First-principles data

rev-vdW-DF2 predicts that the band of the rock of CH3 bonded to Si (the higher in wavenumber of 2 such; 2 modes per cell) at the reacting site after the step O-H* + SiMe2(NMe2)2 → O-SiMe2(NMe2)* + HNMe2 on α-cristobalite SiO2(101) with 4.9 single silanols per nm² (1.6 nm² cell) (remark: not checked against measurements; the product may have lower forms) has an infrared intensity (per cell, field normal to the surface) of 24 km/mol.